Calculated properties

## vapor-phase ligand metathesis of SnHCl3 with BH3 giving SnH2Cl2 and BH2Cl
CCSD(T)//ωB97X-D3(BJ) results
remark: not checked against measurements; its basis overbinds saddles with such heavy atoms, so the barrier is probably too low
activation enthalpy at 298 K (from separated reactants, singlet path): 2.6 kJ/mol

## gas-phase formation of Ni(SiCl3)Cl and HCl from NiCl2 and SiHCl3 by silylation
PW6B95-D3(BJ)//ωB97X-D3(BJ) (ωB97X-V for some structures) results
remark: not checked against measurements; the saddle lies below the separated products
activation enthalpy at 298 K (from separated reactants, singlet path): 84.7 kJ/mol

## gas-phase protolysis YCp3 + CH3OH → Y(CH3O)Cp2 + CpH
r2SCAN-D4//ωB97X-D3(BJ) results
remark: the same calculation in ωB97M-V missed its lab check on activation energies; the saddle lies below the separated products
activation enthalpy at 298 K (from separated reactants, singlet path): -17.9 kJ/mol

## gas-phase abstraction Ru(PhEt)(chd) + F → Ru(cyclo[C(CHCH3)CHCHCHCHCH])(chd) + HF, PhEt: ethylbenzene, chd: 1,3-cyclohexadiene
PBE0-D3(BJ)//ωB97X-D3(BJ) results
remark: the same calculation in ωB97M-V missed its lab check on activation energies
activation enthalpy at 298 K (from separated reactants, doublet path): -172.6 kJ/mol